4H-carborundum, nickel on the silicon site (Ni$_{Si}$), 4H polytype, hexagonal (h) Si site, charge -2, 2 unpaired electrons, no free-carrier scattering, 1e20 defects/cm³, averaged over directions by HSE06 (partly with r²SCAN force constants) + T-matrix and Boltzmann transport (remark: the same calculation in r2SCAN missed its lab check on dopants that give free carriers; the defect's scattering is probably a little low; leaves out scattering by the defect's spin or reorientation; from a small supercell, whose images affect the defect strongly) -> lattice contribution to thermal conductivity at room temperature including boundary scattering with L$_b$ = 20 nm 24.7 W/mK, lattice contribution to thermal conductivity at room temperature including boundary scattering with L$_b$ = 100 nm 50.2 W/mK, lattice contribution to thermal conductivity at room temperature including boundary scattering with L$_b$ = 1000 nm 83.9 W/mK
wurtzite gallium mononitride (P6$_3$mc), tantalum at an interstitial site (Ta$_{i}$), charge +3, no free-carrier scattering, 1e20 defects/cm³, averaged over directions by r²SCAN + T-matrix and Boltzmann transport (remark: this method missed its lab check on dopants that give free carriers; the defect's scattering is probably a little low) -> lattice thermal conductivity at room temperature with defect scattering from force-constant changes only (defect mass neglected) 54.0 W/mK